{"formula": "Hf3Nb5N8", "sg": "Fmm2", "case": "+1.5% biaxial strain in the (001) plane", "xc": "PBE", "remark": "doubtful: the average over energy may be far from the value at the Fermi level itself, and can even change the other way", "density of states N(E) averaged over approximately EF ± 0.4 eV [states/eV per atom]": 0.336}